First-principles data

formula & system & theory & remark & +2/+1 trap level above the valence band edge of amorphous InGaZnO$_{4}$ [eV] \\
\hline
missing O atom with 2 F atoms added, near the boundary of amorphous SiO$_{2}$ on amorphous InGaZnO$_{4}$ & 5.6 angstroms inside the SiO$_{2}$ (amorphous) from interface 1 & HISS & one site in one model; the defect moves or rebonds away from this site; the same calculation in HSE06 missed its lab check & 0.55 \\